Computed values

r2SCAN meta-GGA predicts that orthorhombic Hf₃ZrRu₄ [Pmmm, no. 47] has a bulk modulus of 204 GPa.
r2SCAN meta-GGA gives TbMgNi [Cmcm] a bulk modulus of 60 GPa.
r2SCAN meta-GGA gives MnPd5P [P4/mmm] a bulk modulus of 170 GPa.
r²SCAN+rVV10 predicts that CaRh4Bi12 [Im-3] has a bulk modulus of 81 GPa.
r2SCAN meta-GGA gives tetragonal Ba₃Fe₂O₅Te [P4/mmm, no. 123] a bulk modulus of 86 GPa.
r2SCAN meta-GGA predicts that orthorhombic Ba₆MgIn₅ [Cmmm, no. 65] has a bulk modulus of 23 GPa.
r2SCAN meta-GGA predicts that triclinic BaMgZn₂F₈ [P-1, no. 2] has a bulk modulus of 55 GPa.
r2SCAN meta-GGA predicts that orthorhombic SrZnGe₂ [Cmcm, no. 63] has a bulk modulus of 57 GPa.